Calculated properties

Task: estimate the DFT (PBE) result for a thin film exposing the (001) face of TiCu (approximately 12 Å thick, with Zr on the outermost Ti sites).
Answer: DOS within ~0.2 eV of E_F 0.734 states/eV per atom, spin polarization ratio near the Fermi energy 9.52 % and highest spin moment of any atom 0.276 μB

Task: estimate the DFT (PBEsol) result for the (010) Pd2GeSi surface in P21/m, No. 11 (5.2-Å-thick slab) (remark: doubtful).
Answer: DOS within ~0.2 eV of E_F 0.420 states/eV per atom

Task: estimate the DFT (LDA) result for a two-dimensional structure of HfTiSe2Te2 in P2/m, No. 10 (2L) (remark: doubtful: the k-mesh, or the interpolation on it, may be too coarse).
Answer: DOS within ~0.2 eV of E_F 0.282 states/eV per atom

Q: What does DFT (LDA) give for TiIrSi2 in P21/m, No. 11?
A: The DOS within ~0.2 eV of E_F is 0.546 states/eV per atom.

Task: estimate the DFT (PBE) result for the (100) InB2Sb3 surface in Imm2, No. 44 (5.9-Å-thick slab) (remark: doubtful).
Answer: DOS within ~0.2 eV of E_F 0.227 states/eV per atom

Q: What does DFT (LDA) give for MnAuZn2 in P4/mmm?
A: The DOS within ~0.2 eV of E_F is 0.455 states/eV per atom, the average band velocity magnitude at E_F is 5.353 10⁵ m/s, the spin polarization ratio near the Fermi energy is -38.36 % and the highest spin moment of any atom is 2.679 μB.

Task: estimate the DFT (r2SCAN) result for the (100) La2Ni2In surface in P4/mbm, No. 127 (7.5-Å-thick slab).
Answer: DOS within ~0.2 eV of E_F 0.714 states/eV per atom

Task: estimate the DFT (r2SCAN) result for the (010) IrPd2NiGe2 surface in P21/m, No. 11 (5.7-Å-thick slab).
Answer: DOS within ~0.2 eV of E_F 0.519 states/eV per atom

Task: estimate the DFT (PBE) result for a thin film exposing the (100) face of CoCuAl (approximately 7 Å thick, with In on the outermost Al sites).
Answer: DOS within ~0.2 eV of E_F 0.897 states/eV per atom, spin polarization ratio near the Fermi energy -32.52 % and highest spin moment of any atom 1.354 μB

Task: estimate the DFT (LDA) result for a sheet of 2H-LaBr2 in P63/mmc (3 layers).
Answer: DOS within ~0.2 eV of E_F 1.429 states/eV per atom

Q: What does DFT (r2SCAN) give for the (111) L12 Fe3Ge surface (4.2-Å-thick slab)?
A: The DOS within ~0.2 eV of E_F is 1.177 states/eV per atom, the spin polarization ratio near the Fermi energy is -56.33 % and the highest spin moment of any atom is 2.849 μB.

Q: What does PBE+D3 give for a (110) film of MgAu (about 9 Å thick)?
A: The DOS within ~0.2 eV of E_F is 0.365 states/eV per atom.

Q: What does DFT (r2SCAN) give for the (100) Ta2AsP surface in Imm2, No. 44 (5.0-Å-thick slab)?
A: The DOS within ~0.2 eV of E_F is 0.590 states/eV per atom.

Task: estimate the revPBE result for the (0001) Rh3Si2 surface in P-3m1, No. 164 (15.1-Å-thick slab).
Answer: DOS within ~0.2 eV of E_F 0.450 states/eV per atom

Task: estimate the optB88-vdW result for a two-dimensional structure of Mo2ReS5Se in Cm, No. 8 (2L).
Answer: DOS within ~0.2 eV of E_F 0.463 states/eV per atom

Q: What does DFT (PBEsol) give for Hf4AuZn in C2/m?
A: The DOS within ~0.2 eV of E_F is 0.557 states/eV per atom.

Task: estimate the DFT (r2SCAN) result for the (100) Nb2CN surface in Imm2, No. 44 (7.4-Å-thick slab).
Answer: DOS within ~0.2 eV of E_F 0.654 states/eV per atom

Task: estimate the DFT (LDA) result for L12 Pd3Au in Pm-3m, No. 221.
Answer: DOS within ~0.2 eV of E_F 1.302 states/eV per atom

Q: What does DFT (PBE) give for a (110) film of FeRh (about 11 Å thick, with Mg for the outermost Fe) (remark: doubtful)?
A: The DOS within ~0.2 eV of E_F is 0.639 states/eV per atom.

Q: What does DFT (LDA) give for the (100) strontium monosilicide surface in Cmcm, No. 63 (7.1-Å-thick slab)?
A: The DOS within ~0.2 eV of E_F is 0.757 states/eV per atom.

Task: estimate the DFT (PBE) result for the (10-10) surface of nickeline (NiAs) in P63/mmc (12.7 Å film).
Answer: DOS within ~0.2 eV of E_F 0.634 states/eV per atom

Q: What does DFT (PBEsol) give for the (001) rock-salt zirconium carbide surface in Fm-3m, No. 225 (14.1-Å-thick slab)?
A: The DOS within ~0.2 eV of E_F is 0.163 states/eV per atom.

Q: What does DFT (r2SCAN) give for the (100) surface of CoNiAl2 in P21 (4.6 Å film) (remark: doubtful)?
A: The DOS within ~0.2 eV of E_F is 0.711 states/eV per atom.

Task: estimate the DFT (PBEsol) result for the (100) FeCo2Ni surface in I-4m2, No. 119 (5.2-Å-thick slab).
Answer: DOS within ~0.2 eV of E_F 1.118 states/eV per atom, spin polarization ratio near the Fermi energy -73.98 % and highest spin moment of any atom 2.886 μB